According to N12, GaAlSb2 in C222 has a N(E) within ~0.4 eV of EF of 0.371 states/eV per atom.

At the r2SCAN+rVV10 level, a Mg-on-Ta substitution in TaS2 in R-3m (sublattice concentration 1/8) (remark: doubtful) shows a N(E) within ~0.4 eV of EF of 0.355 states/eV per atom.

According to DFT-PBEsol, a Na-on-Co substitution in L10 CoPt (sublattice concentration 1/16) has a N(E) within ~0.4 eV of EF of 1.125 states/eV per atom, a spin polarisation in the vicinity of the Fermi level of -54.21 %, a total spin magnetic moment of the cell of 33.92 Bohr magnetons and a maximum local spin moment of 1.965 Bohr magnetons.

According to DFT (LDA), Ca2Co4Ga5Ge in P1 (widely separated impurity pair) has a N(E) within ~0.4 eV of EF of 0.647 states/eV per atom.